compound & case & functional & remark & mean I-Co ICOHP for added I bonded to 1 Co and 1 Si [eV] & ICOBI I–Co bond order averaged over added I with 1 Co and 1 Si neighbors & I–Si ICOHP averaged over added I coordinated to 1 Co and 1 Si [eV] & mean I–Si ICOBI bond order of added I atoms bonded to 1 Co and 1 Si \\
\hline
8.2 I atoms nm⁻² on initially bare CoSi2(111) ending in a Si-Co-Si trilayer & simulation cell with a 1.10 nm² cross-section parallel to the surface & r2SCAN+rVV10 & from a provisional projection & -0.98 & 0.21 & -3.83 & 0.62 \\